First-principles data

When In4PAs2Sb (R3m) (-0.75% biaxial strain in the (0001) plane) is calculated with PET-OMat-S (machine-learned potential), the strain-induced change in total energy is 0.988 meV atom⁻¹ and the mean in-plane stress σ∥ (positive = tensile) is -0.698 GPa.
We ran PBE on Ti2NP (R-3m) and found that its formation energy from the elements is -1.31 eV atom⁻¹.
We ran PBEsol on GaAlNP (Pm) and found that its density of states within about 0.2 eV of the Fermi energy is 0.079 states/eV per atom.
When Al2AuNiBa (P4/nmm) is calculated with PBE, the length of lattice vector a is 4.577 angstrom and the c-axis length is 10.15 angstrom.